When cyclo[C(CHCH3)CCHCHCH](ads) on Ru(10-15) is calculated with rev-vdW-DF2, the net Bader charge on the adsorbate is -0.84 e, the work function change on adsorption (one adsorbate per 1.35 nm²) is -0.46 eV and the highest harmonic wavenumber of the adsorbate is 3075 cm-1.
We ran r2SCAN+rVV10 on a neutral Ge atom on Si's site in Cl-covered Si(001)-2×1 (2.36 nm² cell) (remark: this method missed its lab check) and found that its segregation energy from the ninth atomic layer to the top atomic layer (negative if favourable) is 0.32 eV, its segregation energy from the ninth atomic layer to the second atomic layer (negative if favourable) is -0.03 eV, its segregation energy from the ninth atomic layer to the third atomic layer (between the dimer rows) (negative if favourable) is -0.02 eV, its segregation energy from the ninth atomic layer to the third atomic layer (under a dimer row) (negative if favourable) is 0.02 eV, its segregation energy from the ninth atomic layer to the fourth atomic layer (between the dimer rows) (negative if favourable) is -0.03 eV and its segregation energy from the ninth atomic layer to the fourth atomic layer (under a dimer row) (negative if favourable) is 0.03 eV.